* CGeSiSn (Cm), at a pressure of 5 GPa: DFT-LDA density of states within about 0.2 eV of the Fermi level 0.318 states/eV per atom
* CN4Ti5 (I4/m): SCAN density of states within about 0.2 eV of the Fermi level 0.385 states/eV per atom
* CNNbTa (R3m), applied [1-100]–[0001] shear of +4.5%: DFT (PBE) density of states within about 0.2 eV of the Fermi level 0.296 states/eV per atom, mean Fermi velocity 7.557 10⁵ m/s, energy relative to the unstrained cell 12.52 meV/atom, shear stress 8.088 GPa
* InNa3 (Fm-3m), in the Na3Hg lattice: LDA+SOC density of states within about 0.2 eV of the Fermi level 0.561 states/eV per atom, mean Fermi velocity 6.303 10⁵ m/s
* Au4O4V (I-4), in the Ag4VO4 lattice: DFT-LDA density of states within about 0.2 eV of the Fermi level 0.376 states/eV per atom
* Zr2VW3 (Cmmm), on the lattice of Ta2VW3: r2SCAN meta-GGA density of states within about 0.2 eV of the Fermi level 0.937 states/eV per atom
* TaSnS2Se2 (P3m1): PBE+D3(BJ) density of states within about 0.2 eV of the Fermi level 0.467 states/eV per atom
* CrS4V (P-6m2), applied [11-20]–[0001] shear of +2.25%: PBE+D3(BJ) density of states within about 0.2 eV of the Fermi level 0.356 states/eV per atom, spin polarisation near the Fermi level -22.54 %, largest spin moment on one atom 0.573 μB, energy relative to the unstrained cell 0.436 meV/atom, shear stress 0.382 GPa
* Ru3Ir5 (Amm2), +1.2% biaxial strain in the (001) plane: LAK (remark: doubtful: the k-mesh, or the interpolation on it, may be too coarse) density of states within about 0.2 eV of the Fermi level 0.966 states/eV per atom
* MoTaW2 (P2/m), uniaxially strained by +2% along [010]: DFT (PBEsol) density of states within about 0.2 eV of the Fermi level 0.383 states/eV per atom, mean Fermi velocity 7.668 10⁵ m/s, energy relative to the unstrained cell 5.725 meV/atom, uniaxial stress, positive in tension 6.232 GPa
* C5NbTa4 (R-3m): DFT (PBE) density of states within about 0.2 eV of the Fermi level 0.341 states/eV per atom
* Bi2Sr (Cmcm), in the CaBi2 lattice: r2SCAN meta-GGA (remark: doubtful) density of states within about 0.2 eV of the Fermi level 0.351 states/eV per atom